DFT results

crystal	functional	remark	result	observed
MoSi2(001) on La2SiO5(010)	r2SCAN+rVV10	this method failed a lab check: work of separation	work of separation 1.26 J/m^2	-
Ag2SiS3(10-1) on a MoSe2(0001) substrate	r2SCAN+rVV10 with HSE06 band edges	-	E_v(Ag2SiS3) - E_v(MoSe2) -0.81 eV; E_c(Ag2SiS3) - E_c(MoSe2) 0.29 eV	-
Tm(10-10) on LiH(100)	r2SCAN+rVV10	-	shortest interfacial contact distance 2.36 Å; interface dipole barrier 1.39 eV	-
Ni2In3/InAs(110) stack	r2SCAN meta-GGA	-	interface energy 0.78 J/m^2	-
Zr3Si2 on Si(001), with segregated B	r2SCAN meta-GGA	-	interface energy 0.90 J/m^2	-
Tl impurity in Ni at T = 500 K	r2SCAN meta-GGA	-	GB segregation free energy -0.952 eV; minimum segregation energy -1.347 eV; volume increase per atom of solute in solid solution 10.861 Å³	-
F-43m CdSe(100) on P4/nmm ThOS(001)	r2SCAN+rVV10	-	work of separation 0.33 J/m^2; shortest interfacial contact distance 2.77 Å; interface dipole barrier 0.25 eV	-
PbBr2(001) on InP(111)B	r2SCAN+rVV10	-	work of separation 0.44 J/m^2; shortest interfacial contact distance 2.59 Å; interface dipole barrier -0.57 eV	-
crystalline ZrN on a-HfO2, with 2 interfacial O atoms per nm²	r2SCAN with HSE06 band edges	a learned potential made the glass; doubtful	p-type barrier height 3.973 eV	-
W(110) on SiO2(0001) (quartz structure)	r2SCAN+rVV10 with HSE06 band edges	-	n-type barrier height 2.48 eV	W on SiO2 (amorphous): Schottky barrier for electrons 3.6 eV (film, 300 K, photoelectric threshold, metal into oxide, internal photoemission)
BaPdS2(110) on cubic CdSe(110)	r2SCAN+rVV10	-	work of separation 0.54 J/m^2; shortest interfacial contact distance 2.60 Å; interface dipole barrier -1.84 eV	-
TiNb3O6(10-11) on cubic LaAlO3(110)	r2SCAN+rVV10	-	work of separation 1.99 J/m^2; shortest interfacial contact distance 1.81 Å; interface dipole barrier 0.08 eV	-
amorphous Be0.9P0.1O1.15 on 4H-SiC	r2SCAN meta-GGA	a learned potential made the glass	density ρ of the insulating film 2.327 g/cm³; ε_inf (insulator) 2.501	-
NiAl(110) deposited on BeO(10-10)	r2SCAN+rVV10 with HSE06 band edges	this method failed a lab check: a barrier's change between two metals on one substrate	n-type barrier height 5.08 eV; p-type barrier height 4.52 eV	-
ZnSe/In0.3125Al0.6875As0.5P0.5 on GaAs(110)	HSE06 with spin–orbit coupling	this method failed a lab check: barrier for electrons	E_c(In0.3125Al0.6875As0.5P0.5) - E_c(ZnSe) 0.088 eV	-
monolayer WSi2N4 on Pt3Sn(111)	r2SCAN+rVV10	-	unrelaxed work of separation W_sep 0.498 J/m^2; interlayer distance 3.184 Å; contact work function 5.226 eV; sheet-induced vacuum level shift -1.045 eV	-